First-principles data

Task: estimate the PBE result for an In3AsSb2(010) slab in Imm2, no. 44 (film 6.9 angstroms in thickness).
Answer: valence band maximum below the vacuum level 4.75 eV

Q: What does PBEsol give for a Si2GeN4(010) slab in P21/m, no. 11 (film 4.4 angstroms in thickness)?
A: The valence band maximum below the vacuum level is 5.95 eV.